Simulation summary

Q: What does r²SCAN give for a neutral vacant tellurium site (4-fold site) in Bi2Sr2O2Te3 (space group C2/m) (27-atom supercell)?
A: The average outward relaxation of the first-neighbor shell around the defect is -0.291 Å and the maximum displacement of a host atom from its unrelaxed position is 0.432 Å.

Task: estimate the r²SCAN result for neutral antimony on the aluminum site (next to 4 Sb) in ordered AlP0.4Sb0.6 (space group Imm2) (30-atom supercell).
Answer: average outward relaxation of the first-neighbor shell around the defect 0.230 Å and maximum displacement of a host atom from its unrelaxed position 0.365 Å

Task: estimate the r²SCAN result for a neutral vacant gallium site (site 4 of 5) in Ga7MgSr2 (space group P-4m2) (30-atom supercell).
Answer: average outward relaxation of the first-neighbor shell around the defect -0.163 Å and maximum displacement of a host atom from its unrelaxed position 0.189 Å

Q: What does r²SCAN give for a neutral O vacancy (next to 1 Cd, 2 Mg and 3 Zn) in MgCdZn2O4 (space group P2/m) (32-atom cell)?
A: The average outward relaxation of the first-neighbor shell around the defect is -0.031 Å and the maximum displacement of a host atom from its unrelaxed position is 0.602 Å.

Q: What does r²SCAN give for a neutral vacant bromine site in FrHClBr (space group Pm) (32-atom supercell)?
A: The average outward relaxation of the first-neighbor shell around the defect is -1.240 Å and the maximum displacement of a host atom from its unrelaxed position is 1.245 Å.

Task: estimate the r²SCAN result for a neutral vacant titanium site (site 6 of 7) in VTi7C2N6 (space group P1) (32-atom supercell).
Answer: average outward relaxation of the first-neighbor shell around the defect 0.054 Å and maximum displacement of a host atom from its unrelaxed position 0.113 Å

Q: What does r²SCAN give for a neutral vacant oxygen site (next to 3 Sn and 1 Zn) in ZnSnO2 (space group Pm) (32-atom supercell)?
A: The average outward relaxation of the first-neighbor shell around the defect is 0.090 Å and the maximum displacement of a host atom from its unrelaxed position is 0.387 Å.

Q: What does r²SCAN give for neutral gallium on the niobium site in GaZn2Nb (space group P4/mmm) (32-atom supercell)?
A: The average outward relaxation of the first-neighbor shell around the defect is -0.003 Å and the maximum displacement of a host atom from its unrelaxed position is 0.021 Å.

Q: What does r²SCAN give for neutral phosphorus on the antimony site (site 2 of 2) in ordered InP0.5Sb0.5 (space group P1) (36-atom supercell)?
A: The average outward relaxation of the first-neighbor shell around the defect is -0.202 Å and the maximum displacement of a host atom from its unrelaxed position is 0.204 Å.

Q: What does r²SCAN give for a neutral vacant tin site in stannite SnCu2MgSe4 (32-atom supercell)?
A: The average outward relaxation of the first-neighbor shell around the defect is -0.138 Å and the maximum displacement of a host atom from its unrelaxed position is 0.149 Å.

Q: What does r²SCAN give for neutral tellurium on the mercury site in HgNaCsTe2 (space group I-4m2) (45-atom supercell)?
A: The average outward relaxation of the first-neighbor shell around the defect is 0.235 Å and the maximum displacement of a host atom from its unrelaxed position is 0.464 Å.

Task: estimate the r²SCAN result for a neutral Pt vacancy (6-fold site) in ThPtAl (space group P31m) (54-atom cell).
Answer: average outward relaxation of the first-neighbor shell around the defect -0.010 Å and maximum displacement of a host atom from its unrelaxed position 0.105 Å

Task: estimate the r²SCAN result for a neutral vacant gallium site in GaRaAs (space group P3m1) (27-atom supercell).
Answer: average outward relaxation of the first-neighbor shell around the defect 0.187 Å and maximum displacement of a host atom from its unrelaxed position 0.282 Å

Q: What does r²SCAN give for a neutral Pd vacancy (site 1 of 3) in Ca2MgPd4Sb3 (space group P-4m2) (30-atom cell)?
A: The average outward relaxation of the first-neighbor shell around the defect is -0.113 Å and the maximum displacement of a host atom from its unrelaxed position is 0.115 Å.

Task: estimate the r²SCAN result for neutral platinum on the hafnium site in PtMoHf2 (space group P4/mmm) (32-atom supercell).
Answer: average outward relaxation of the first-neighbor shell around the defect -0.015 Å and maximum displacement of a host atom from its unrelaxed position 0.139 Å

Task: estimate the r²SCAN result for a neutral vacant tin site in Sn3Y10As3 (space group P-62m) (32-atom supercell).
Answer: average outward relaxation of the first-neighbor shell around the defect -0.033 Å and maximum displacement of a host atom from its unrelaxed position 0.102 Å